First-principles data

[r2SCAN] non-crystalline InGaZnO4, O atom (bonded to 1 Ga and 2 Zn; 3.12 Å from the defect) at interstitial H (charge -1; as H on metal; nearest metals Ga at 1.6 Å, Ga at 2.1 Å, Zn at 3.3 Å, In at 3.3 Å and Ga at 3.3 Å) (remark: not checked against measurements; a learned potential made the glass; usually not the lowest form at this charge; without the cell's charged background, about 0.2 eV higher per unit of positive charge; with the core hole its sign may differ): initial-state oxygen 1s core-electron binding energy minus its mean value in the film without defects = -0.63 eV, defect-induced initial-state shift in the O 1s binding energy of the same atom = -0.05 eV